DFT results

According to HISS, oxygen vacancy near the a-Y$_{2}$O$_{3}$/a-SiO$_{2}$ interface (2.7 Å into the amorphous Y2O3 from interface 1, at a site bonded to 4 Y) (remark: one site in one model; shallow levels aren't counted; the defect moves or rebonds away from this site; a lower structure may be missing) has a stable charge state at the VBM of amorphous Y$_{2}$O$_{3}$ of 2 e and a defect charge state with the Fermi level at the conduction band edge of amorphous Y$_{2}$O$_{3}$ of -2 e.
According to DFT (PBEsol), a single Sn atom adsorbed at the B step edge (triangular microfacet) of Ru(0001) has a d(Ru)_min at the bottom of the step of 2.74 Å, an AIM atomic charge at the step's foot of 0.31 e and an absolute Hirshfeld spin magnetic moment at the base of the step of 0.00 Bohr magnetons.